Computed values

crystal  space group  theory  net magnetic moment [μB per atom]
Hf4AuC2N  R-3m  r2SCAN meta-GGA  0.0
La2TaN3  Immm  r2SCAN meta-GGA  0.0
YAuTe2  P-421m  r2SCAN meta-GGA  0.0
alpha-MoCl5  -  r2SCAN+U+rVV10  0.2